crystal	case	method	remark	result
perovskite BaTiO3 with 2 Ba replaced by Bi and 2 Ti by Sc in a supercell of 8 formula units	SG Cm, 1 SQS, stress = 0, pseudocubic a ≤ b ≤ c	LDA	not checked against measurements	a-axis lattice constant 3.950 angstrom; b-axis length 3.950 angstrom; c-axis length 4.059 angstrom; V/f.u. 63.33 Å³; average bond angle at anions shared by neighboring octahedra 169.7 °; maximum deviation of the cell angles from 90° 0.4 °
Li and Ta co-doped wurtzite GaN (4.17% and 4.17% of cation sites, respectively)	fully relaxed, single Ga44Li2Ta2N48 SQS	PBEsol	not checked against measurements	a-axis lattice constant 3.198 angstrom; unit-cell parameter c 5.189 angstrom
wurtzite-type ZnO with cadmium substituted on 8.33% of the cation sites	(0001)-oriented film at -2% biaxial strain, single Zn44Cd4O48 special quasirandom structure	LDA	not checked against measurements	a-axis lattice constant 3.153 angstrom; unit-cell parameter c 5.300 angstrom
polar orthorhombic (Pca21) ZrO2 with Y on 3.12% of the cation sites and Cl on 1.56% of the anion sites	fully relaxed, single Zr31YO63Cl SQS	LDA	not checked against measurements	a-axis lattice constant 5.236 angstrom; b-axis lattice constant 5.041 angstrom; unit-cell parameter c 5.048 angstrom
halite-type AlN with neodymium replacing 4.17% of the host cations	fully relaxed, single Al46Nd2N48 SQS	r²SCAN+rVV10	not checked against measurements	a-axis lattice constant 4.106 angstrom
planar-constrained hexagonal h-AlN with 8.33% of the cations replaced by Zn and 8.33% by Ti	epitaxially strained to the (0001) plane of the wurtzite phase at -2% biaxial strain, single Al40Zn4Ti4N48 SQS	r2SCAN	not checked against measurements	a-axis lattice constant 3.078 angstrom; unit-cell parameter c 4.609 angstrom
rutile TiO2 with 1 Sc for Ti and 1 V for Ti in 16 formula units	lowest arrangement found, stress-free, space group Cm, the ideal rutile cell's axes a ≤ b	LDA	not checked against measurements	a-axis lattice constant 4.561 angstrom; b-axis length 4.561 angstrom; c-axis length 2.927 angstrom; V/f.u. 30.44 Å³; maximum deviation of the cell angles from 90° 0.2 °
polar o-ZrO2 with 6.25% of the cations replaced by Nd and 1.56% of the O sites left vacant as compensation	(001)-oriented film at 0% biaxial strain, single Zr30Nd2O63 special quasirandom structure	r2SCAN	not checked against measurements	a-axis lattice constant 5.311 angstrom; b-axis lattice constant 5.096 angstrom; unit-cell parameter c 5.137 angstrom
zinc blende Al0.67Sc0.33N with Zn on 8.33% of the cation sites and Hf on 8.33% of the cation sites	stress-free, one quasi-random Al24Sc16Hf4Zn4N48 cell	r²SCAN+rVV10	not checked against measurements	a-axis lattice constant 4.596 angstrom
zinc blende AlN with Sr on 8.33% of the cation sites and Hf on 8.33% of the cation sites	stress-free, one quasi-random Al40Sr4Hf4N48 cell	r²SCAN+rVV10	not checked against measurements	a-axis lattice constant 4.500 angstrom
coherent periodic TiO2/SiO2 multilayer in the anatase structure with (001)-oriented layers	alternating 2 and 1 cation layers, stress-free, space group C2/c, axes of the ideal anatase cell with a ≤ b	r²SCAN+rVV10	not checked against measurements	a-axis lattice constant 3.599 angstrom; b-axis length 3.599 angstrom; c-axis length 9.540 angstrom; V/f.u. 30.84 Å³; maximum deviation of the cell angles from 90° 2.5 °
cubic zinc-blende Zn0.67Mg0.33O with Sc substituted on 4.17% of the cation sites and 2.08% of the cation sites left vacant for charge compensation	fully relaxed, single Zn29Mg16Sc2O48 SQS	r²SCAN+rVV10	not checked against measurements	a-axis lattice constant 4.556 angstrom
rutile TiO2 with 1 Ti replaced by Gd and 1 O by F in a supercell of 16 formula units	lowest-energy arrangement identified, zero stress, space group Cm (No. 8), axes of the ideal rutile cell with a ≤ b	LDA	not checked against measurements; the rutile cell can't hold a distortion that may lower it	a-axis lattice constant 4.569 angstrom; b-axis length 4.569 angstrom; c-axis length 2.973 angstrom; V/f.u. 31.02 Å³; maximum deviation of the cell angles from 90° 0.9 °
potassium-substituted perovskite SrHfO3 with 1 O vacancy, 2 K for Sr per 8 formula units	configuration: lowest-energy found, stress: none, space group: Pm, axes: pseudocubic (a ≤ b ≤ c)	r²SCAN+rVV10	not checked against measurements	a-axis lattice constant 4.082 angstrom; b-axis length 4.088 angstrom; c-axis length 4.092 angstrom; V/f.u. 68.27 Å³; average bond angle at anions shared by neighboring octahedra 162.2 °; maximum deviation of the cell angles from 90° 0.1 °
indium and yttrium co-doped zinc blende AlN, 8.33 at.% In and 8.33 at.% Y on the cation sublattice	fully relaxed, single Al40In4Y4N48 SQS	r2SCAN	not checked against measurements	a-axis lattice constant 4.493 angstrom
polar o-Hf0.25Zr0.75O2 with 6.25% of the cations replaced by Mg and 3.12% of the O sites left vacant as compensation	fully relaxed, single Zr23Hf7Mg2O62 SQS	PBEsol	not checked against measurements	a-axis lattice constant 5.219 angstrom; b-axis lattice constant 5.049 angstrom; unit-cell parameter c 5.080 angstrom
gallium and lutetium co-doped zinc blende AlN, 12.5 at.% Ga and 12.5 at.% Lu on the cation sublattice	fully relaxed, single Al36Ga6Lu6N48 SQS	r²SCAN+rVV10	not checked against measurements	a-axis lattice constant 4.471 angstrom
polar o-Hf0.25Zr0.75O2 with 6.25% of the cations replaced by La and 1.56% of the O sites left vacant as compensation	fully relaxed, single Zr23Hf7La2O63 SQS	HSE06	not checked against measurements	a-axis lattice constant 5.295 angstrom; b-axis lattice constant 5.079 angstrom; unit-cell parameter c 5.123 angstrom
rocksalt-structured ZnO with 4.17% of its cation sites taken by Li and 4.17% by Al	fully relaxed, single Zn44Li2Al2O48 SQS	r2SCAN	not checked against measurements	a-axis lattice constant 4.251 angstrom
rocksalt-structured GaN with 16.7% of its cation sites taken by Mg and 16.7% by Sn	fully relaxed, single Ga32Mg8Sn8N48 SQS	LDA	not checked against measurements	a-axis lattice constant 4.275 angstrom
rock salt ZnO with Al on 12.5% of the cation sites and compensating vacancies on 6.25% of the cation sites	stress-free, one quasi-random Zn39Al6O48 cell	PBEsol	-	a-axis lattice constant 4.229 angstrom
layered hexagonal (held flat) GaN with Fe on 4.17% of the cation sites	stress-free, one quasi-random Ga46Fe2N48 cell	PBEsol	not checked against measurements	a-axis lattice constant 3.310 angstrom; unit-cell parameter c 4.716 angstrom
rocksalt-structured Al0.67Sc0.33N with 8.33% of its cation sites taken by Zn and 8.33% by Ti	fully relaxed, single Al24Sc16Ti4Zn4N48 SQS	LDA	not checked against measurements	a-axis lattice constant 4.209 angstrom
rocksalt-structured AlN with 4.17% of its cation sites taken by Be and 4.17% by Zr	fully relaxed, single Al44Be2Zr2N48 SQS	LDA	not checked against measurements	a-axis lattice constant 4.042 angstrom
magnesium and molybdenum co-doped zinc blende GaN, 25 at.% Mg and 8.33 at.% Mo on the cation sublattice	fully relaxed, single Ga32Mg12Mo4N48 SQS	LDA	not checked against measurements	a-axis lattice constant 4.530 angstrom
Al0.75Sc0.25N, layered hexagonal, buckling suppressed by constraint, Si dopant on 6.25% and compensating V_cation on 2.08% of cation sites	epitaxially strained to the (0001) plane of the wurtzite phase at +1% biaxial strain, single Al32Sc12Si3N48 SQS	r²SCAN+rVV10	not checked against measurements	a-axis lattice constant 3.244 angstrom; unit-cell parameter c 4.442 angstrom
cubic zinc-blende ZnO with Sn substituted on 4.17% of the cation sites and 4.17% of the cation sites left vacant for charge compensation	fully relaxed, single Zn44Sn2O48 SQS	PBEsol	not checked against measurements	a-axis lattice constant 4.563 angstrom
beryllium and germanium co-doped zinc blende GaN, 4.17 at.% Be and 4.17 at.% Ge on the cation sublattice	fully relaxed, single Ga44Be2Ge2N48 SQS	LDA	not checked against measurements	a-axis lattice constant 4.435 angstrom
perovskite SrTiO3 with 1 Na for Sr and 1 Ta for Ti in 8 formula units	one quasi-random cell, stress-free, space group Cm, pseudocubic axes a ≤ b ≤ c	PBEsol	not checked against measurements	a-axis lattice constant 3.892 angstrom; b-axis length 3.904 angstrom; c-axis length 3.904 angstrom; V/f.u. 59.30 Å³; average bond angle at anions shared by neighboring octahedra 169.0 °; maximum deviation of the cell angles from 90° 0.1 °
rocksalt-structured AlN with 12.5% of its cation sites taken by Zn and 4.17% by W	fully relaxed, single Al40Zn6W2N48 SQS	PBEsol	not checked against measurements	a-axis lattice constant 4.101 angstrom
wurtzite-type ZnO with cobalt substituted on 4.17% of the cation sites	fully relaxed, single Zn46Co2O48 SQS	r2SCAN	not checked against measurements	a-axis lattice constant 3.236 angstrom; unit-cell parameter c 5.213 angstrom
rocksalt-structured GaN with 8.33% of its cation sites taken by Mg and 8.33% by Ge	fully relaxed, single Ga40Mg4Ge4N48 SQS	LDA	not checked against measurements	a-axis lattice constant 4.188 angstrom